| Compound | Space group | Case | Theory | Remark | Result | expt. |
|---|---|---|---|---|---|---|
| CuI with 15% CuBr, doped with 10^19.5 cm⁻³ Zn, grown at 350 °C with anion share 0.66 | - | - | VASP (PBEsol with hybrid band edges) | - | log₁₀ of the hole density in cm⁻³ 18.77; EA − EV 0.163 eV | - |
| Tl2Cd2O3 | C2/m | - | HSE06 | - | calculated energy band gap 1.50 eV | - |
| NiAs-type PdSb | - | - | r2SCAN+rVV10 | - | ΔHf -0.43 eV/atom | - |
| perovskite CaZrS3 | - | ion: Ca, by: vacancy | the learned potential PET-MAD (on structures that it relaxed and DFT didn't) | - | Em for Ca vacancy migration (ML potential) 1.99 eV; Em(V_Ca) for 3D percolation (MLIP) 2.11 eV | - |
| Pd6Ge2P | P-62m | - | BEEF-vdW | - | mass per unit volume 9.82 g cm⁻³; density of states at the Fermi energy 0.19 per eV per atom | - |
| K3WP3 | Cmce | - | r2SCAN+rVV10 | the magnetic order is undecided | net magnetization 0.00 Bohr magnetons per atom | - |
| sulvanite-type Cu3TaTe4 | - | - | HSE06+D3 | - | V/N 24.6 A^3/atom | - |
| Ba2SnP2 | Pnma | - | r2SCAN+rVV10 | - | V/N 34.8 A^3/atom | - |
| LaRhP | I4_1md | (110) facet | r2SCAN+rVV10 | - | work function 3.48 eV | - |
| GdPd2Ga3 | P6/mmm | - | r²SCAN | the magnetic order is undecided | net magnetization 0.00 Bohr magnetons per atom | - |
| orthorhombic BaCu2S2 | - | - | HSE06 | - | calculated energy band gap 2.07 eV | band gap = 2.3 eV (α) |
| HgCl2 | Pnma | - | HSE06 | - | calculated energy band gap 4.13 eV | band gap = 4.4 eV |
| Li8HgCd3Cl16 | P2/m | (001) facet | r2SCAN+rVV10 | - | γ_surf 0.10 J/m² | - |
| Ca2Pt | Pnnm | (110) surface | PBE | - | work function 2.70 eV | - |
| Ba in 30 nm of Ga25In11N36 | - | - | drift-diffusion with HSE06 capture coefficients and radiative matrix elements | - | log10 of the internal quantum efficiency (IQE) at 10 A/cm² 1.47 % | - |
| Ba4CuTa3O12 | Cm | - | r²SCAN | - | mass per unit volume 7.78 g cm⁻³; energy of cohesion 6.54 eV/atom | - |